Relaxed structures from a DFT study of Na on Cu's site next to Na on Cu's site in Cu2O (Pn-3m)

They can include metastable forms, forms that only their symmetry keeps from distorting, and reference structures, such as a clean host or a free molecule. Many lattices were held, and may come from another functional. Learned potentials proposed many of the starting structures, and made any amorphous part.

A supercell with the defect (78 Cu, 2 Na and 40 O atoms), relaxed in r2SCAN:
120
Lattice="-8.494 4.247 8.494 8.494 -8.494 4.247 8.494 4.247 8.494" pbc="T T T"
Cu 2.116 0.03 2.067
O 3.137 -1.077 3.138
Cu 2.083 -2.11 4.242
Cu 0.014 0.007 4.17
Cu 4.2 -0.024 4.207
Cu -2.076 2.055 4.231
Cu 6.149 -6.268 4.301
Cu 4.202 -4.24 4.289
O 1.073 1.07 5.246
O 5.276 -3.167 5.344
O -3.063 0.947 5.33
O 5.244 1.043 5.278
Cu 0.005 2.235 6.219
Cu 8.574 -6.38 6.346
Cu 6.334 -0.005 6.339
Cu 6.351 -4.267 6.368
Cu 4.198 -2.108 6.394
Cu 2.068 -0.009 6.379
Cu -4.125 2.039 6.362
Cu 4.167 2.088 6.36
Cu -0.016 -2.111 6.472
Cu -2.049 -0.091 6.484
O 7.437 -5.353 7.392
O 7.439 -1.03 7.405
O -5.165 3.139 7.401
O -1.055 3.198 7.402
O 7.354 3.227 7.392
O 3.1 -1.094 7.472
O 3.065 3.095 7.459
O -1.007 -1.092 7.657
Cu 0.01 0.563 7.927
Cu 10.632 -6.367 8.432
Cu 6.343 2.14 8.438
Cu 4.248 -4.268 8.48
Cu 8.479 -4.275 8.467
Cu 2.243 -2.35 8.541
Cu 6.393 -2.108 8.461
Cu 10.593 -2.113 8.485
Cu 4.216 -0.032 8.5
Cu 8.504 0.043 8.464
Cu -2.069 2.093 8.5
Cu -4.153 4.238 8.485
Cu 4.14 4.183 8.494
Cu -0.018 4.251 8.502
Cu 2.064 1.989 8.554
O 5.334 -3.187 9.507
O 9.537 -3.201 9.532
O 5.311 1.054 9.517
O 9.586 1.112 9.508
O 1.023 0.846 9.591
O -3.122 1.044 9.611
O 1.092 -3.2 9.729
Na 0.01 -1.289 9.804
Cu 2.331 -4.303 10.514
Cu 10.558 -4.284 10.625
Cu 6.379 -4.245 10.581
Cu 4.317 -2.127 10.623
Cu 8.502 -2.108 10.596
Cu 6.403 0.026 10.588
Cu 10.585 0.035 10.616
Cu 0.03 2.022 10.619
Cu -4.242 2.124 10.602
Cu 4.25 2.113 10.599
Cu 8.501 2.122 10.595
Cu -2.071 4.221 10.628
Cu 6.28 4.229 10.62
Cu 12.642 -2.115 10.659
Cu 2.364 0.122 10.656
Cu 2.109 4.218 10.654
Cu -2.26 -0.043 10.844
O 7.419 3.192 11.625
O -1.109 -1.227 11.696
O 3.329 -1.031 11.728
O 7.464 -1.028 11.668
O 11.596 -1.033 11.724
O -1.027 3.116 11.666
O 3.197 3.163 11.703
Na -0.018 -3.399 11.864
Cu 6.43 -2.108 12.745
Cu -2.134 2.1 12.744
Cu 2.095 2.091 12.723
Cu 10.553 -2.129 12.771
Cu -0.13 -0.08 12.756
Cu 4.369 0.034 12.798
Cu 8.5 0.038 12.759
Cu 6.414 2.14 12.751
Cu -0.01 4.207 12.753
Cu 4.296 4.192 12.767
Cu 2.084 6.343 12.78
Cu -2.136 6.369 12.761
Cu 2.32 -2.054 12.89
O 1.115 -3.15 13.728
O 0.979 1.033 13.739
O 5.388 -3.187 13.813
O 9.526 -3.212 13.85
O 13.686 -3.229 13.804
O 1.004 5.295 13.842
O 5.389 1.108 13.879
O 9.532 1.106 13.852
Cu 4.298 -2.114 14.842
Cu 2.081 0.003 14.798
Cu -0.029 2.122 14.832
Cu 12.665 -2.163 14.89
Cu 8.494 -2.125 14.923
Cu 6.436 0.027 14.944
Cu 10.586 0.012 14.903
Cu 4.275 2.156 14.91
Cu 2.102 4.257 14.89
Cu -0.118 6.351 14.87
O 3.175 -1.051 15.845
O 11.635 -1.086 15.955
O 7.484 -1.041 16.017
O 3.184 3.216 15.954
Cu 6.153 2.104 16.905
Cu 4.163 0.002 16.965
Cu 4.273 4.248 17.038
Cu 2.237 6.35 16.957
Cu 8.597 -0.025 17.094
O 5.175 1.053 18.069
Cu 6.142 -0.18 19.048
